According to LAK, a neutral missing oxygen atom (site 4 of 8) in MgAl10O16 (R3m, rhombohedral) (pure-element reservoirs, 27-atom supercell) has a defect formation energy of 7.20 eV.
At the DFT (r2SCAN) level, a neutral scandium-on-aluminum antisite in Sc2IrAl (P4/mmm, tetragonal) (pure-element reservoirs, 32-atom supercell) shows a defect formation energy of 1.63 eV.
According to hybrid DFT (HSE06), a neutral Ba vacancy in BaAg2GaGe (P4/nmm) (30-atom cell, from the pure elements) (remark: doubtful: it includes the strain energy of another functional's geometry) has a defect formation energy of 3.60 eV.
At the hybrid DFT (HSE06) level, a neutral gold-on-niobium antisite in Nb2Pt9Au (P4/mmm, tetragonal) (pure-element reservoirs, 24-atom supercell) (remark: doubtful: it includes the strain energy of another functional's geometry) shows a defect formation energy of 3.80 eV.
At the DFT-PBEsol level, a neutral aluminum-on-ruthenium antisite (next to 4 Al, 9 Cu and 1 Ru) in Ru2Cu7Al3 (P3m1, trigonal) (pure-element reservoirs, 36-atom supercell) shows a defect formation energy of -1.17 eV.
According to DFT-PBEsol, a neutral missing nitrogen atom in Y2PtN2 (I4/mmm, tetragonal) (pure-element reservoirs, 25-atom supercell) has a defect formation energy of 2.32 eV.
At the TM level, a neutral Ag vacancy in Mg3AgIn (Pm-3m) (30-atom cell, from the pure elements) (remark: doubtful: it includes the strain energy of another functional's geometry) shows a defect formation energy of 0.76 eV.
According to hybrid DFT (HSE06), a neutral indium-on-copper antisite in Y3Cu2In3 (P31m, trigonal) (pure-element reservoirs, 24-atom supercell) (remark: doubtful: it includes the strain energy of another functional's geometry) has a defect formation energy of 0.05 eV.
According to PET-MAD-S 1.6 (machine-learned potential), a neutral Pt vacancy (next to 6 Cu and 6 Pt) in Pt3Cu2 (P4/m) (30-atom cell, Pt-rich) has a defect formation energy of 1.36 eV.
At the r2SCAN+SOC level, a neutral missing fluorine atom (site 2 of 3) in FrAgF5 (C2/m, monoclinic) (pure-element reservoirs, 28-atom supercell) (remark: doubtful: it includes the strain energy of another functional's geometry) shows a defect formation energy of 1.51 eV.
According to r2SCAN+D3(BJ), a neutral Ca vacancy in CaB2SnO6 (R-3) (40-atom cell, from the pure elements) (remark: doubtful: it includes the strain energy of another functional's geometry) has a defect formation energy of 12.16 eV.
According to PET-OMat-S (machine-learned potential), neutral hydrogen in an interstitial position in Sn8Si7C (Cm, monoclinic) (pure-element reservoirs, 48-atom supercell) has a defect formation energy of 0.80 eV.
According to hybrid DFT (HSE06), a neutral Pd vacancy (12-fold site) in Pd6Sb2P (P31m) (27-atom cell, from the pure elements) (remark: doubtful: it includes the strain energy of another functional's geometry) has a defect formation energy of 1.23 eV.
According to MACE-MPA-0 (machine-learned potential), a neutral missing silver atom in CaAg2Cu9 (C2/m, monoclinic) (pure-element reservoirs, 36-atom supercell) has a defect formation energy of 1.24 eV.
According to hybrid DFT (HSE06), a neutral phosphorus-on-arsenic antisite in Y4AsP2 (P21/m, monoclinic) (pure-element reservoirs, 28-atom supercell) (remark: doubtful: it includes the strain energy of another functional's geometry) has a defect formation energy of 0.13 eV.
At the DFT (r2SCAN) level, a neutral zinc-on-cadmium antisite in CdZnGeO4 (Cmcm, orthorhombic) (pure-element reservoirs, 28-atom supercell) shows a defect formation energy of -0.06 eV.
At the PET-OMat-S (machine-learned potential) level, a neutral titanium-on-niobium antisite in TiNbRu2 (P4/mmm, tetragonal) (pure-element reservoirs, 32-atom supercell) shows a defect formation energy of -1.11 eV.
At the DFT-PBEsol level, a neutral Rh vacancy in FeRhNi2 (I4/mmm) (36-atom cell, from the pure elements) shows a defect formation energy of 1.64 eV.
According to PET-OMat-S (machine-learned potential), a neutral missing iron atom in LaFeCoB2 (I-4m2, tetragonal) (pure-element reservoirs, 25-atom supercell) has a defect formation energy of 2.82 eV.
According to hybrid DFT (HSE06), a neutral missing aluminum atom in Nb2CuAl3 (R-3m, rhombohedral) (pure-element reservoirs, 24-atom supercell) (remark: doubtful: it includes the strain energy of another functional's geometry) has a defect formation energy of 3.17 eV.
According to SevenNet-0 (machine-learned potential), a neutral iron-on-rhodium antisite in Fe7Rh (Im-3m, cubic) (Rh-rich limit, 32-atom supercell) has a defect formation energy of 0.81 eV.
According to vdW-DF-cx, a neutral Cd vacancy (site 6 of 7) in Cd7SnS2Se6 (Cm) (32-atom cell, from the pure elements) (remark: doubtful: it includes the strain energy of another functional's geometry) has a defect formation energy of 1.76 eV.
According to SevenNet-0 (machine-learned potential), a neutral Ir-on-Y antisite in Y2Ir3Ga (R-3m) (48-atom cell, from the pure elements) has a defect formation energy of 1.80 eV.
According to DFT (r2SCAN), a neutral Y vacancy in YRhPtSi2 (P4/nmm) (40-atom cell, from the pure elements) has a defect formation energy of 4.38 eV.